Calculated properties

Crystal  Symmetry  Theory  Result
C$_{6}$H$_{14}$N$_{8}$O$_{2}$  C2/c, no. 15  DFT-HSE06  calculated direct gap E$_{g}$^dir 6.58 eV; calculated E$_{g}$^SOC 6.51 eV
In$_{3}$ThCl$_{7}$  Cm, no. 8  DFT-HSE06  calculated direct gap E$_{g}$^dir 3.63 eV; calculated E$_{g}$^SOC 3.35 eV; calculated spin-orbit-corrected direct band-gap energy 3.61 eV
C$_{10}$H$_{15}$N$_{5}$O$_{4}$  P2$_{1}$, no. 4  DFT-HSE06  calculated direct gap E$_{g}$^dir 4.50 eV; calculated E$_{g}$^SOC 4.27 eV
C$_{14}$H$_{14}$ClN$_{3}$O$_{2}$  P2$_{1}$, no. 4  DFT-HSE06  calculated direct gap E$_{g}$^dir 3.77 eV; calculated E$_{g}$^SOC 3.77 eV
C$_{3}$H$_{11}$IN$_{2}$  P2$_{1}$/c, no. 14  DFT-HSE06  calculated direct gap E$_{g}$^dir 5.66 eV; calculated E$_{g}$^SOC 5.41 eV; calculated spin-orbit-corrected direct band-gap energy 5.42 eV
rhombohedral CsNa2CeI6  R3  DFT-HSE06  calculated direct gap E$_{g}$^dir 4.19 eV
Pb$_{3}$(AsO$_{4}$)$_{2}$  P2$_{1}$/c, no. 14  DFT-HSE06  calculated direct gap E$_{g}$^dir 4.74 eV; calculated E$_{g}$^SOC 4.42 eV; calculated spin-orbit-corrected direct band-gap energy 4.44 eV
C10H19Cl2N5O2  P-1  r2SCAN+rVV10  calculated direct gap E$_{g}$^dir 4.79 eV
Ge$_{4}$SiSe$_{6}$  Cc, no. 9  DFT-HSE06  calculated direct gap E$_{g}$^dir 1.82 eV; calculated E$_{g}$^SOC 1.62 eV
K$_{2}$Ca$_{2}$OsO$_{6}$  C2/m, no. 12  DFT-HSE06  calculated direct gap E$_{g}$^dir 1.54 eV
CsCaBiI$_{6}$  P312, no. 149  r2SCAN+rVV10  calculated direct gap E$_{g}$^dir 3.14 eV; calculated E$_{g}$^SOC 2.06 eV
ordered Na$_{0.5}$Li$_{0.5}$Cl  P4/mmm, no. 123  DFT-r2SCAN  calculated direct gap E$_{g}$^dir 6.40 eV